Simulation summary

## silanol-terminated SiO₂ (α-cristobalite, (101) face) with 4.9 single ≡Si–OH sites per nm², S atom (in a molecule with no bond to the surface; bonded to 2 C; accepting an H bond from O) of intact adsorbed Et2S, adsorbed at a surface density of 0.61 × 10¹⁴ per cm²
r²SCAN ΔSCF on r²SCAN+rVV10 geometries results
remark: its lab check passed, but had no case like this
S 2p3/2 BE (vs. E_vac of the adsorbate-free surface, one-point calibration to experiment): 168.52 eV